Simulation summary

fluorine interstitial (F_i) in amorphous Ga-Zn oxide with Ga:Zn = 1:5 by DFT-r2SCAN (remark: a learned potential made the glass; not checked against measurements; a lower hop is often missed; one hop doesn't show how mobile it is) → σ over sites of the minimum single-hop migration barrier, F at q = -1 0.29 eV